DFT-HSE06 run on TiSi(010)/Si(110) interface with Mo substituted for Ti, 1.59 × 10¹⁴ atoms per square centimeter (remark: the contact is strongly strained; an idealized interface; the same calculation in r2SCAN failed its lab check) finished: interfacial segregation energy relative to bulk TiSi = -0.38 eV
HSE06 + spin-orbit coupling run on Al0.9375Ga0.0625P–In0.25Ga0.75As heterointerface, (110) orientation, at the in-plane lattice constant of GaAs finished: CBO (In0.25Ga0.75As relative to Al0.9375Ga0.0625P) = -0.048 eV, VBO (Al0.9375Ga0.0625P relative to In0.25Ga0.75As) = -1.010 eV, computed Eg(Al0.9375Ga0.0625P) = 2.034 eV, computed Eg(In0.25Ga0.75As) = 0.976 eV
DFT-r2SCAN run on amorphous ZrO2 with an Y3Ta metal gate (remark: a learned potential made the glass; this method failed a lab check: effective work function on HfO₂) finished: metal gate effective work function = 3.550 eV
r²SCAN+rVV10 run on F-43m ZnS(100) on I-42d CuAlTe2(001) finished: minimum distance across the interface d_min = 2.23 Å
r²SCAN+rVV10 run on I41/amd ZrSiO4(110) on Fm-3m TiC(100) (remark: an idealized interface; this method failed its lab check) finished: inverse interface capacitance 1/Ci (ions frozen) = 2.3 m²/F, excess equivalent oxide thickness Δteq at fixed ionic positions = 0.8 Å
DFT-r2SCAN run on Si(110)–Ru2Si interface, with Sc segregation finished: interfacial energy σ = -0.86 J/m2
r²SCAN+rVV10 run on Ni3P(110)/Sb2Te(0001) finished: work per unit area to separate the interface into two free surfaces = 1.19 J/m2, minimum distance across the interface d_min = 2.48 Å, contact potential difference = 0.54 eV
r²SCAN with HSE06 band edges run on 3C-SiC(110)–Rh3Se8 interface (remark: this method failed its lab check) finished: electron injection barrier = 0.57 eV, hole injection barrier = 1.65 eV
r²SCAN+rVV10 with dielectric-dependent hybrid r²SCAN band edges run on I-42d MgSiAs2(101) on I-42d ZnGeAs2(101), fit 3 (remark: not checked against measurements) finished: VBO (MgSiAs2 relative to ZnGeAs2) = -0.70 eV, CBO (MgSiAs2 relative to ZnGeAs2) = 0.30 eV
r²SCAN with hybrid band edges run on amorphous Hf2Ta2O9/4H-SiC interface (remark: a learned potential made the glass; this method failed a lab check: barrier for electrons) finished: CBO (Hf2Ta2O9 minus 4H-SiC) = 0.532 eV
r²SCAN+rVV10 run on ThO2(111)/Rb2Te(111) finished: work per unit area to separate the interface into two free surfaces = 0.24 J/m2, minimum distance across the interface d_min = 2.86 Å, interface dipole potential = 1.01 eV
r²SCAN+rVV10 run on Ga(111)/PbS(110) (remark: this method failed a lab check: work of separation) finished: work per unit area to separate the interface into two free surfaces = 1.04 J/m2
r²SCAN+rVV10 run on Co2MnGa(111)/SnSe2(0001) (remark: this method failed a lab check: work of separation) finished: work per unit area to separate the interface into two free surfaces = 3.80 J/m2
r²SCAN+rVV10 run on SnSe(010) [Cmcm]/AgSbF6(100) finished: work per unit area to separate the interface into two free surfaces = 0.61 J/m2, minimum distance across the interface d_min = 2.56 Å, interface dipole potential = -1.15 eV
r²SCAN+rVV10 with HSE06 band edges run on Fm-3m PbSe(110) on Fd-3m La2Zr2O7(110) finished: VBO (PbSe relative to La2Zr2O7) = 2.60 eV
r²SCAN+rVV10 run on Sb(0001) on HfSi(111) (FeB structure) finished: reversible work per unit area to separate the interface into two free surfaces = 0.95 J/m2, min(W_sep, 2γ_metal) = 0.60 J/m2, equilibrium contact angle = 0 °, vertical distance across the interface = 1.81 Å